Calculated properties

[PBEsol] CaCs₂ClI₃ [No. 71]: G_H = 5.78 GPa, E_VRH = 15.30 GPa, polycrystalline Poisson's ratio ν (Hill average) = 0.325, longitudinal wave velocity of the polycrystalline aggregate = 2.400 km/s, polycrystalline transverse sound velocity = 1.224 km/s